Q: What does r²SCAN give for a defect pair of boron replacing silicon and gallium replacing silicon in α-quartz silicon(IV) oxide (charge -1, C1 symmetry)?
A: The average distance between the defect B atom and 3 neighboring O atoms is 1.447 Å and the total spin moment m_spin is 1 μ_B.